Calculated properties

r2SCAN meta-GGA predicts that Al4Au4Sr3 (I-43m, cubic) has a distance between the nearest gold and aluminum atoms of 2.51 Å and a distance between the nearest strontium and gold atoms of 3.29 Å.
r2SCAN meta-GGA predicts that HoHS (P-6m2, hexagonal) has a distance between the nearest holmium and hydrogen atoms of 2.14 Å and a distance between the nearest holmium and sulfur atoms of 2.84 Å.
r²SCAN+U+rVV10 gives Mn2CuRbCl8 (P-3, trigonal) a distance between the nearest manganese and chlorine atoms of 2.28 Å, a distance between the nearest copper and chlorine atoms of 2.36 Å and a distance between the nearest rubidium and chlorine atoms of 3.51 Å.
r2SCAN meta-GGA gives VTa2Se4 (C2/m, monoclinic) a distance between the nearest tantalum and selenium atoms of 2.56 Å and a distance between the nearest vanadium and selenium atoms of 2.56 Å.
r2SCAN meta-GGA predicts that La2Mg5Zn12 (R-3m) has a first-neighbor distance r(Zn–Zn) of 2.61 Å, a distance between the nearest magnesium and zinc atoms of 2.69 Å, a first-neighbor distance r(Mg–Mg) of 2.75 Å and a distance between the nearest lanthanum and zinc atoms of 3.25 Å.
r²SCAN+U+rVV10 predicts that VBiKCl6 (P-31c, trigonal) has a distance between the nearest vanadium and chlorine atoms of 2.51 Å, a distance between the nearest bismuth and chlorine atoms of 2.72 Å and a distance between the nearest potassium and chlorine atoms of 3.08 Å.
r²SCAN+rVV10 gives C18H26N2Se2Sn (C2, monoclinic) a distance between the nearest hydrogen and carbon atoms of 1.08 Å, a distance between the nearest nitrogen and carbon atoms of 1.34 Å, a first-neighbor distance r(C–C) of 1.39 Å, a distance between the nearest carbon and selenium atoms of 1.89 Å and a distance between the nearest tin and carbon atoms of 2.23 Å.
r2SCAN meta-GGA gives Mo2CoB2 (P4/mbm) a first-neighbor distance r(B–B) of 1.82 Å, a distance between the nearest cobalt and boron atoms of 2.31 Å and a distance between the nearest molybdenum and boron atoms of 2.31 Å.
r2SCAN meta-GGA predicts that Bi2Ni4ZrHf2Sb2 (I-42m, tetragonal) has a distance between the nearest hafnium and nickel atoms of 2.58 Å, a distance between the nearest nickel and antimony atoms of 2.58 Å, a distance between the nearest zirconium and nickel atoms of 2.62 Å and a distance between the nearest nickel and bismuth atoms of 2.71 Å.
r²SCAN+rVV10 gives VTe5 (Cmcm, orthorhombic) a first-neighbor distance r(Te–Te) of 2.66 Å and a distance between the nearest vanadium and tellurium atoms of 2.83 Å.
r2SCAN meta-GGA gives PtRhNi2Si2 (P4mm, tetragonal) a distance between the nearest nickel and silicon atoms of 2.30 Å, a distance between the nearest rhodium and silicon atoms of 2.34 Å and a distance between the nearest platinum and silicon atoms of 2.37 Å.
r²SCAN+rVV10 gives Na3TcCl7 (Cm) a distance between the nearest technetium and chlorine atoms of 2.35 Å and a distance between the nearest sodium and chlorine atoms of 2.56 Å.
r2SCAN meta-GGA gives Pt2PdMg3La3 (P-62m, hexagonal) a distance between the nearest magnesium and palladium atoms of 2.75 Å, a distance between the nearest magnesium and platinum atoms of 3.03 Å and a distance between the nearest lanthanum and platinum atoms of 3.10 Å.
r2SCAN meta-GGA predicts that InMgCuF6 (P42nm, tetragonal) has a distance between the nearest magnesium and fluorine atoms of 1.97 Å, a distance between the nearest indium and fluorine atoms of 2.08 Å and a distance between the nearest copper and fluorine atoms of 2.14 Å.
r2SCAN meta-GGA gives Tl2PbMnO6 (R3) a distance between the nearest manganese and oxygen atoms of 1.92 Å, a distance between the nearest thallium and oxygen atoms of 2.20 Å and a distance between the nearest lead and oxygen atoms of 2.34 Å.
r²SCAN+rVV10 gives C7H7NO5 (P21/c) a distance between the nearest hydrogen and oxygen atoms of 1.01 Å, a distance between the nearest carbon and hydrogen atoms of 1.08 Å, a distance between the nearest carbon and oxygen atoms of 1.21 Å and a distance between the nearest carbon and nitrogen atoms of 1.37 Å.